Simulation summary

[r2SCAN+rVV10] Sr2MnSb2 (Pnma): me* along c = 0.63 m₀, electron effective mass along the b axis = 4.0 m₀, electron effective mass along a = 7.1 m₀
[r2SCAN+rVV10 shifted to the HSE06 gap] ordered MgI0.5Cl1.5 (P-3m1): n(E ⊥ c) at 589 nm = 1.83, refractive index nc at 589 nm = 1.82
[r2SCAN meta-GGA] Ag6InSr2 (P-3m1): heat of formation = -0.24 eV per atom
[r2SCAN meta-GGA] Ag5GaMg2 (Pbam): ε′(633 nm) = -18, ε2 at 633 nm = 15